adsorbate-free Ir(111), surface Ir atom (bonded to 9 Ir, and to O of the adsorbate; 0.1 Å above the adsorbate-free surface's top heavy atom; one of 4 alike) beside reacted H2O2 (split into H2O (on Ir) and O (on Ir)), θ = 0.98 nm⁻²
functional: PBEsol ΔSCF on r2SCAN+rVV10 geometries
remark: other products may be lower
binding energy E<sub>b</sub> of the iridium 4f7/2 level with respect to the Fermi energy after calibration to one experimental line: 60.59 eV
iridium 4f7/2 core-electron binding energy shift (ΔCEBE) from the same level in the substrate: -0.22 eV